DFT results

TiC (100) surface, no adsorbates, etch step SF6(g) → 2 F (each on 1 Ti) + SF4 (on 1 Ti), where the SF4 is held only through its F, with no bond from its S to the surface (SF6 breaking its S-F bond), simulation cell with a 1.21 nm² cross-section parallel to the surface
functional: r²SCAN+rVV10
F-S distance at the transition state (a bond that the reaction breaks): 1.74 Å
lower bound on the transition state's imaginary frequency: 453 cm-1